DFT results

formula, case, method, remark, core-level O 1s binding-energy shift (relative to the same atom without the defect) [eV]
amorphous HfO2 on amorphous SiO2, O atom (bonded to 3 Hf at 1.92 to 2.13 Å; 3.9 Å from the defect's centre; 3.2 Å into the amorphous HfO2 from the interface) at an O vacancy (charge +2; 5.5 Å into the amorphous HfO2 from the interface) in a stack, HSE06 ΔSCF, atoms' shifts narrowly missed their lab check; one small model of the interface, 0.69